crystal	symmetry	system	theory	remark	result
amorphous In-Ga-Zn oxide (In:Ga:Zn = 10:1:1)	-	metal with a share of the trapped electrons at interstitial H (charge -1; with two electrons trapped on metals)	HSE06 on r2SCAN geometries	such values missed their lab check, which had only other elements; a learned potential made the glass; most sites may ionize in a larger cell; some sites aren't minima in HSE06; most sites include a lasting rearrangement of the glass; most sites are probably less stable than at charge +1	size of the quadrupole coupling C_Q of ¹¹⁵In (mean over 43 sites where that is In) 253 MHz; size of the quadrupole coupling C_Q of ¹¹⁵In (lowest of 43 sites where that is In) 98 MHz; size of the quadrupole coupling C_Q of ¹¹⁵In (highest of 43 sites where that is In) 546 MHz; scatter (1σ) of the size of the quadrupole coupling C_Q of ¹¹⁵In (over 43 sites where that is In) 98 MHz; size of the quadrupole coupling C_Q of ¹¹⁵In (mean over the 9 sites where it's bonded to 3 O) 283 MHz; size of the quadrupole coupling C_Q of ¹¹⁵In (mean over the 27 sites where it's bonded to 4 O) 255 MHz
bare monoclinic HfO2(-111)	-	Cl atom (in Cl5W; bonded to W, and to Hf of the surface; one of 2 alike) of reacted WCl6 (split into Cl5W (on Hf and O) and Cl (on Hf)), coverage 0.76 per nm²	HSE06 ΔSCF on r2SCAN+rVV10 geometries	not checked against measurements; other products may be lower	core-level Cl 2p3/2 binding-energy shift (relative to Cl bonded to W in gaseous WCl6) -1.59 eV
4H-SiC substrate with its polar faces covered by nitrided SiO₂	-	N atom (bonded to 4 Si at 1.80 to 1.92 Å; 4.2 Å from the defect's centre; 1.0 Å into the amorphous SiO2 from the interface at the Si face (0001) of 4H-SiC) at an O vacancy (charge +2; 3.9 Å into the amorphous SiO2 from the interface at the Si face (0001) of 4H-SiC) in a stack	PBEsol ΔSCF on HSE06 geometries	atoms' shifts narrowly missed their lab check; one small model of the interface; not converged with the cell's size	core-level N 1s binding-energy shift (relative to the same atom without the defect) 2.20 eV; initial-state part of the N 1s shift (relative to the same atom without the defect) 2.39 eV
wurtzite AlN	P63mc	Mg on Al's site next to Y on Al's site, in its lowest form at each charge	DFT-HSE06	not checked against measurements	relaxation volume (charge 0) 16.3 Å³; slope of the formation energy with tensile biaxial strain in the (001) plane (charge 0) -435 meV/%; slope of the formation energy with tensile strain under uniaxial stress along [100] (charge 0, minimum over orientations) -158 meV/%; slope of the formation energy with tensile strain under uniaxial stress along [100] (charge 0, maximum over orientations) -147 meV/%
elementary step HCOOH* → CHOH* + O* on Mo(321) precovered with 2.4 cyclopentadienyl groups per nm²	-	periodic surface cell of 1.67 square nanometres	harmonic transition-state theory on optB88-vdW//rev-vdW-DF2	the same calculation in rev-vdW-DF2 missed its lab check on clean surfaces' barriers; the layer has a lower arrangement that the search missed	log10 of the forward rate constant in s⁻¹ (200 °C) 10.9; log10 of the forward rate constant in s⁻¹ (300 °C) 11.3; log10 of the forward rate constant in s⁻¹ (400 °C) 11.6; log10 of the backward rate constant in s⁻¹ (300 °C, per site at unit coverages) 0.8
the reaction SiH2Cl2* → SiH2Cl* + Cl* on Si-terminated IrSi(011) (axes b < a < c) precovered with 5.1 F per nm²	-	1.57 nm² cell	harmonic transition-state theory on rev-vdW-DF2	this method missed its lab check on clean surfaces' barriers; only an estimate, as no saddle converged	log10 of the backward rate constant in s⁻¹ (300 °C, per site at unit coverages) 4.2
amorphous In-Ga-Zn oxide (In:Ga:Zn = 1:1:4)	-	O atom (of those within 4 Å) whose 1s level changes most at an O vacancy (charge +2)	r2SCAN with half a core hole	such values missed their lab check; a learned potential made the glass; some sites include a lasting rearrangement of the glass	shift of the onset of the O K-edge absorption (relative to the same atom without the defect, mean over the 4 sites where it's bonded to 1 Ga and 3 Zn) 0.30 eV; shift of the onset of the O K-edge absorption (relative to the same atom without the defect, mean over the 5 sites where it's bonded to 1 In, 1 Ga and 1 Zn) -0.43 eV; shift of the onset of the O K-edge absorption (relative to the same atom without the defect, mean over the 4 sites where it's bonded to 4 Zn) -0.36 eV; shift of the centroid of the O K-edge absorption (relative to the same atom without the defect, mean over 24 sites) -0.16 eV; shift of the centroid of the O K-edge absorption (relative to the same atom without the defect, lowest of 24 sites) -1.05 eV; shift of the centroid of the O K-edge absorption (relative to the same atom without the defect, highest of 24 sites) 0.30 eV
hydroxylated α-Al2O3(1-102), with 4.1 terminal OH and 4.1 bridging OH per nm², after replacing 5.8 OH per nm² by Cl	-	in-plane supercell area: 1.22 nm2	r2SCAN+rVV10	a rebuilt layer, which a real surface needn't reach; the starting surface has a lower form	mean Bader charge before the modification (surface Al bonded to 1 Cl of the added atoms) 2.59 e; mean Bader charge after the modification (surface Al bonded to 1 Cl of the added atoms) 2.58 e; mean length of the intact back bonds to O before the modification (surface Al bonded to 1 Cl of the added atoms) 1.936 Å; mean length of the intact back bonds to O after the modification (surface Al bonded to 1 Cl of the added atoms) 1.917 Å